Simulation summary

A neutral missing O atom (next to 2 Ru and 1 W) in RuWO5 in Pmma (28-atom cell, from the pure elements) was studied in DFT (PBEsol), where its formation energy equals 3.30 eV.

A neutral missing Sr atom (site 2 of 2) in NaSr2LaS4 in P2/m (32-atom cell, from the pure elements) was studied in HSE06 hybrid DFT (remark: doubtful: it includes the strain energy of another functional's geometry), where its formation energy equals 7.90 eV.

A neutral missing Ni atom in NiAu7 in Fm-3m (32-atom cell, Ni-rich) was studied in HSE06 hybrid DFT (remark: doubtful: it includes the strain energy of another functional's geometry), where its formation energy equals 0.00 eV.

A neutral missing Ni atom in NiSn2 in Fm-3m (24-atom cell, Ni-rich) was studied in DFT-LDA (remark: doubtful: it includes the strain energy of another functional's geometry), where its formation energy equals 0.86 eV.

A neutral missing In atom (site 1 of 3) in In5P4As in C2/m (30-atom cell, from the pure elements) was studied in DFT (PBEsol), where its formation energy equals 2.29 eV.

The neutral B interstitial in Nb3WS8 in Cm (36-atom cell, from the pure elements) was studied in vdW-DF (remark: doubtful: it includes the strain energy of another functional's geometry), where its formation energy equals 0.49 eV.

Within SevenNet-0 (machine-learned potential), a neutral O interstitial in BaTlO6I in P312 (27-atom cell, from the pure elements) is found to have a formation energy of 1.00 eV.

Within DFT (PBEsol), a neutral missing O atom (3-fold site) in LaYO3 (lanthanum yttriate) in P3m1 (30-atom cell, from the pure elements) is found to have a formation energy of 6.47 eV.

Within HSE06 hybrid DFT, neutral antisite Te on the S sublattice in Ca3STe2 in P6_3/mmc (36-atom cell, from the pure elements) is found to have a formation energy of 0.61 eV.

A neutral Y interstitial in YGaAl2 in P4/mmm (32-atom cell, from the pure elements) was studied in BEEF-vdW (remark: doubtful: it includes the strain energy of another functional's geometry), where its formation energy equals 1.14 eV.

Neutral antisite Cd on the Zn sublattice (site 3 of 3) in Cd3HgZn3S7 in R3m (42-atom cell, from the pure elements) was studied in r2SCAN meta-GGA, where its formation energy equals 0.19 eV.

Within r2SCAN meta-GGA, neutral antisite Ga on the Sb sublattice in Ti7Nb3Ga3Sb3 in P-62m (32-atom cell, from the pure elements) is found to have a formation energy of 0.09 eV.

Within PET-OMat-S (machine-learned potential), a neutral H interstitial in La2PtSi2 in C2/m (30-atom cell, from the pure elements) is found to have a formation energy of -0.66 eV.

Within SOGGA11, a neutral Sn vacancy (next to 2 S and 4 Se) in Sn4S3Se3Te2 in Pm (24-atom cell, from the pure elements) (remark: doubtful: it includes the strain energy of another functional's geometry) is found to have a formation energy of 4.52 eV.

Neutral antisite Sn on the Ge sublattice (site 6 of 7) in SnGe13 in Imm2 (28-atom cell, Ge-rich) was studied in BEEF-vdW (remark: doubtful: it includes the strain energy of another functional's geometry), where its formation energy equals 0.03 eV.

Neutral antisite La on the Zn sublattice in La3ZnO in Imma (30-atom cell, from the pure elements) was studied in optPBE-vdW (remark: doubtful: it includes the strain energy of another functional's geometry), where its formation energy equals 1.22 eV.

Within PET-OMat-S (machine-learned potential), a neutral missing N atom (site 3 of 8) in Sc4InGa3N8 in P3m1 (48-atom cell, from the pure elements) is found to have a formation energy of 3.74 eV.

Within rVV10, a neutral Se vacancy (site 1 of 3) in Mo3VS5Se3 in Pm (24-atom cell, from the pure elements) is found to have a formation energy of 2.56 eV.

A neutral Al vacancy in ZrRuIrAl in F-43m (32-atom cell, from the pure elements) was studied in r2SCAN meta-GGA, where its formation energy equals 4.79 eV.

Within optPBE-vdW, a neutral missing Zn atom in YRuZn2 in I4/mmm (32-atom cell, from the pure elements) (remark: doubtful: it includes the strain energy of another functional's geometry) is found to have a formation energy of 0.70 eV.

Within DFT-LDA, a neutral missing Ca atom in Ca2AgZn4Ge3 in P-4m2 (30-atom cell, from the pure elements) (remark: doubtful: it includes the strain energy of another functional's geometry) is found to have a formation energy of 3.15 eV.

Neutral antisite N on the Br sublattice in Li5NBr2 in Immm (40-atom cell, from the pure elements) was studied in DFT (PBEsol), where its formation energy equals 6.04 eV.

A neutral Hg-on-In antisite (next to 2 Hg and 4 Te) in In4HgTe3 in P2/c (32-atom cell, from the pure elements) was studied in DFT-LDA (remark: doubtful: it includes the strain energy of another functional's geometry), where its formation energy equals 0.30 eV.

Within SevenNet-l3i5+D3(BJ) (machine-learned potential), neutral antisite Pb on the La sublattice in La2PbI2 in P-3m1 (35-atom cell, from the pure elements) is found to have a formation energy of 2.08 eV.